Computed values

Compound; Space group; System; Method; Remark; Result
SnGe₇; C2/m, no. 12; indium at the tin position, substitution level 1/4; DFT (PBEsol); -; density of states within about 0.4 eV of the Fermi energy 0.138 states/eV per atom
Mg₁₄ZrAl; Amm2, no. 38; gold at the magnesium position (site 5 of 7), substitution level 1/28; r2SCAN meta-GGA; -; density of states within about 0.4 eV of the Fermi energy 0.422 states/eV per atom
Zr₂Co₂Al; Immm, no. 71; neutral interstitial boron atom, supercell of 30 atoms; r2SCAN+rVV10+SOC; -; density of states within about 0.4 eV of the Fermi energy 0.772 states/eV per atom
Nb2WSi6; C222; -; mBEEF; -; density of states within about 0.4 eV of the Fermi energy 0.283 states/eV per atom
PtAg₄; I4/m, no. 87; -; SOGGA; -; density of states within about 0.4 eV of the Fermi energy 0.300 states/eV per atom
YAu2Si2; I4/mmm; neutral Y vacancy, 25-atom cell; HSE12s; -; density of states within about 0.4 eV of the Fermi energy 0.240 states/eV per atom
NpOs₂Si₂; I4/mmm, no. 139; platinum at the osmium position, substitution level 1/10; DFT-LDA; -; "density of states within about 0.4 eV of the Fermi energy 1.685 states/eV per atom; spin polarization around the Fermi energy 69.23 %; net spin magnetisation per cell 16.52 μ_B; highest spin magnetic moment among all atomic sites 3.246 μ_B"
Nb5SiAs2; C2/c; neutral H interstitial, 32-atom cell; DFT (PBEsol); doubtful: it relaxed to a cell whose proportions differ from the given one's by over 8%; density of states within about 0.4 eV of the Fermi energy 0.531 states/eV per atom